Calculated properties

Crystal, Symmetry, Functional, Result
Co4InGe6, I-42m, r²SCAN, n(Co 3d) per atom summed over filled states 8.0; DOS-weighted average of E − E_F over occupied Co 3d states -2.28 eV; n(In 5s) per atom summed over filled states 1.1; DOS-weighted average of E − E_F over occupied In 5s states -6.03 eV; n(In 5p) per atom summed over filled states 1.9; DOS-weighted average of E − E_F over occupied In 5p states -5.41 eV
Y3Cu2Sn4, "C2/m, no. 12", r²SCAN, n(Sn 5p) per atom summed over filled states 3.0; DOS-weighted average of E − E_F over occupied Sn 5p states -2.88 eV
AgBi2ScS5, "Cmc21, no. 36", r²SCAN, n(S 3p) per atom summed over filled states 4.7; occupied S 3p band center relative to the valence band maximum -2.63 eV
BaLaPt2As2, P-3m1, r²SCAN, n(Ba 5p) per atom summed over filled states 6.0; DOS-weighted average of E − E_F over occupied Ba 5p states -13.37 eV; n(La 5d) per atom summed over filled states 1.9; DOS-weighted average of E − E_F over occupied La 5d states -2.90 eV; n(La 4f) per atom summed over filled states 0.2; DOS-weighted average of E − E_F over occupied La 4f states -1.83 eV